First-principles data

Within r2SCAN, a (10-10) slab of SnV₂C MAX phase (remark: perhaps lowered by a distortion) is found to have a surface energy per unit area of 1.55 J m⁻².
Within r2SCAN+rVV10, the (0001) surface of KZnAs (P63/mmc) is found to have a surface energy per unit area of 0.57 J m⁻².
A (116) slab of AlInSb₂ (I-42d) was studied in r2SCAN, where its surface energy per unit area equals 0.63 J m⁻².
Within r2SCAN+rVV10, a (0001) slab of YNaS₂ (R-3m) is found to have a surface energy per unit area of 0.68 J m⁻².
Within r2SCAN, a (11-20) slab of Al₄GaFe₇ (P-3m1) is found to have a surface energy per unit area of 1.90 J m⁻².
Within r2SCAN, the (113) surface of Ta2CoAl8 (P4/mmm) (no spin) is found to have a surface energy per unit area of 1.16 J m⁻².
Within r2SCAN, a (102) slab of Ga₇PdBa₂ (P-4m2) is found to have a surface energy per unit area of 0.82 J m⁻².
A (110) slab of PtBiSe (P2₁3) was studied in r2SCAN+rVV10, where its surface energy per unit area equals 0.82 J m⁻².
Within r2SCAN+rVV10, a (001) slab of CdCu₂SiTe₂Se₂ (Fmm2) (remark: may be polar) is found to have a surface energy per unit area of 0.96 J m⁻².
Within r2SCAN+rVV10, a (11-20) slab of AlInZn₃Se₆ (R3) is found to have a surface energy per unit area of 0.58 J m⁻².
A (11-20) slab of Au₆Ca₂Si₃ (R-3c) was studied in r2SCAN, where its surface energy per unit area equals 0.82 J m⁻².
The (101) surface of Ba2HfTiO6 (P4mm) was studied in r2SCAN, where its surface energy per unit area equals 1.34 J m⁻².